Calculated properties

According to r2SCAN with HSE06 band edges, a Si dopant on an O site (Si_{O}) in beta-gallia (C2/m, #12) (4i Wyckoff site, 3 Ga neighbours, mean distance 1.87 Å, most favourable growth conditions, Δμ_Si = -2.33 eV and Δμ_O = -3.37 eV relative to the elemental phases) (remark: an unsure finite-size correction; not checked against measurements) has a formation energy with Fermi level at valence band top (charge +6) of -10.88 eV and a formation energy with Fermi level in mid gap of 1.71 eV.
According to r2SCAN+rVV10 with HSE06 band edges, a W dopant on a Ge site (W_{Ge}) in Ge4SeS3 (P-1, #2) (ordered alloy, Wyckoff position 2i, coordinated by 3 S at a mean distance of 2.44 Å, growth conditions minimizing its formation energy, μ_W = -1.54 eV and μ_Ge = 0 eV referenced to the elemental phases) (remark: not converged with the cell's size; not checked against measurements) has a formation energy with Fermi level at valence band top (charge +2) of 2.91 eV.
At the r2SCAN with HSE06 band edges level, a Bi dopant on an As site (Bi_{As}) in luzonite-type AlGa3As4 (ordered phase of the alloy, optimal growth conditions for incorporation, chemical potentials of 0 eV (Bi) and -0.85 eV (As) relative to their elemental references) (remark: not checked against measurements) shows a formation energy with Fermi level at valence band top (charge 0) of 0.58 eV and a formation energy with Fermi level in mid gap of 0.58 eV.
According to r2SCAN with HSE06 band edges, C on In's site in InAl3P4 (P-43m) (an ordered alloy, in the growth that favours it most, with chemical potentials relative to the elements of 0 eV for C and -0.76 eV for In) (remark: not checked against measurements) has a formation energy with Fermi level at valence band top (charge +1) of 2.44 eV, a formation energy with Fermi level at valence band top (charge 0) of 4.04 eV, a formation energy with Fermi level at valence band top (charge -1) of 5.84 eV and a formation energy with Fermi level in mid gap of 3.65 eV.